DFT results

When MgGe<sub>2</sub>VO<sub>6</sub> in P2<sub>1</sub>/c, No. 14 is calculated with r²SCAN+U, the electron mass 2° off the ab-plane normal is 0.41 m₀, the electron m* (∥ b) is 0.48 m₀ and the electron effective mass at 2° from the a axis is 0.50 m₀.
When C<sub>10</sub>H<sub>12</sub>N<sub>4</sub>O<sub>5</sub>S in P1, No. 1 is calculated with r²SCAN+rVV10, the electron effective mass at 14° from the a axis is 4.9 m₀ and the effective mass m<sub>n</sub>* for electrons 15° away from [110] is 34 m₀.